{"compound": "chalcopyrite cadmium tin arsenide", "space_group": "No. 122", "method": "r2SCAN", "remark": "without LO-TO splitting", "maximum zone-center phonon frequency (no LO-TO splitting) [cm^-1]": 226}
{"compound": "L12 TiCo3", "space_group": "No. 221", "system": "-3.6% biaxial strain in the (111) plane", "method": "r2SCAN", "remark": "doubtful; without LO-TO splitting", "maximum zone-center phonon frequency (no LO-TO splitting) [cm^-1]": 342}